Calculated properties

formula & symmetry & case & theory & remark & result \\
\hline
the gas-phase dissociation Pt(CO)2(PF3)⁺ → Pt(CO)(PF3)⁺ + CO & - & - & ωB97M-V//ωB97X-D3(BJ) & not checked against measurements; far from the other functionals & 0 K dissociation energy 1.22 eV \\
amorphous indium gallium oxide with an atomic In:Ga ratio of 1:1 & - & H atom (neighbours Ga at 1.60 Å (which has 3 O), In at 1.97 Å (5 O); nearest O at 2.50 and 2.60 Å) at an O vacancy holding one H (charge +1; as H on metal; the missing O was bonded to 1 In and 2 Ga; nearest metals Ga at 1.8 Å, In at 2.0 Å, Ga at 2.7 Å, Ga at 3.0 Å and In at 3.2 Å) & LAK on r²SCAN geometries & such values missed their lab check, which had only other elements; a learned potential made the glass & C_Q(²H) 0.080 MHz; quadrupolar asymmetry parameter η$_Q$ 0.27 \\
platinum monosilicide & Pnma & O atoms randomly occupying interstitial sites, 6.0 defects per 100 lattice sites, static lattice, directionally averaged & r²SCAN + Kubo-Greenwood on PBEsol geometries & not checked against measurements; the perfect host distorts too; part may come from the host's own distortion; many defects may have changed form on relaxing & residual electrical resistivity 178 uOhm cm; specific residual resistivity of the defects ρ$_0$/c 30 μΩ cm per % of sites \\
CO on θ-TaN(0001) with a full NH layer in place of the next N layer & - & molecular adsorption, coverage 1.12 nm⁻² & r²SCAN+rVV10 & an idealized termination; a bond of the surface opens & slab deformation energy 2.31 eV; E$_{def}$(adsorbate) 0.10 eV; interaction energy (E$_{int}$) of the distorted fragments, adsorbate and surface -3.38 eV; non-local dispersion part of the adsorption energy -0.17 eV; ΔZPVE upon adsorption 0.12 eV; maximum harmonic frequency of the adsorbate 2268 cm⁻¹ \\
gaseous RuCl2(OH) & - & name: dichloro(hydroxo)ruthenium & r²SCAN-D4//ωB97X-D3(BJ) & a ground state's spin is unsure & ΔE$_{elec}$ (doublet − quartet) 0.26 eV \\
decomposition of surface-bound SiHF$_2$ to surface-bound SiF$_2$ and hydrogen adatom on W(110) & - & - & r²SCAN+rVV10//rev-vdW-DF2 & the same calculation in rev-vdW-DF2 missed its lab check & reaction barrier measured from the adsorbed reactant 0.08 eV \\
electron-impact cracking of HfCl(NH$_3$) gas to HfCl⁺ + NH$_3$ + 2e⁻ & - & - & B2GP-PLYP-D3(BJ)//ωB97X-D3(BJ) & not checked against measurements & 0 K thermochemical limit for the reaction 8.15 eV \\
β-trisilicon tetranitride & P6$_3$/m & Mg dopant on a Si site adjacent to an interstitial H atom, charge -1, atom: Mg with 4 N at 1.91 to 2.03 Å, part of the defect & PBEsol ΔSCF on r²SCAN geometries & such values missed their lab check, which had only other elements; the frozen core may make Mg's shifts 10 to 20% too large & Mg 2p core-level binding energy shift relative to substitutional Mg on the Si site in charge state -2 0.89 eV \\
the aqueous cleavage of the Si-N bond of SiF3-NHSiH3 (a cluster model of silicon nitride) by H2SO4 & - & 3 further explicit waters, etchant at 1 mol/L, its parts already together, associative path & r²SCAN-D4/SMD//B3LYP-D4 & this method missed its lab check; rough, as its top isn't a saddle; ωB97M-V's Si-N barriers are far below those from measured etch rates & Δ‡G at 25 °C (greatest increase from the reactants or any preceding local minimum, counting those off the path) 41.0 kJ mol⁻¹; decadic logarithm of the Eyring–Polanyi rate per bond in s⁻¹ at 25 °C with the pre-formed etchant complex at 1 mol dm⁻³ 5.6 \\
H transfer to the surface, SiH$_3$OC(CH$_3$)(CHC(CH$_3$)(O))* → SiH$_2$OC(CH$_3$)(CHC(CH$_3$)(O))* + H*, on Rh(211) & - & - & r²SCAN+rVV10//rev-vdW-DF2 & the same calculation in rev-vdW-DF2 missed its lab check; it probably has a faster way to split; the saddle is mainly another motion than the bond's breaking; the slab's lower magnetic state isn't used & energy of the activated complex relative to the reactant in the gas phase -2.75 eV \\
amorphous In2O3 & - & O atom (bonded to 4 In; 3.13 Å from the defect) at interstitial H (charge +1; as a hydroxyl; nearest metals In at 2.5 Å, In at 2.5 Å, In at 2.7 Å, In at 2.8 Å and In at 2.9 Å) & DFT (r2SCAN) & such values missed their lab check; a learned potential made the glass; the sign means little, as η is near 1 & ¹⁷O quadrupolar coupling constant C_Q 1.90 MHz; quadrupolar asymmetry parameter η$_Q$ 0.93 \\
gaseous Ni(C2H4) & - & name: (ethylene)nickel & ωB97M-V//ωB97X-D3(BJ) & more diffuse functions might bind the anion more & energy of the optimised anion relative to the vertically formed anion 0.00 eV \\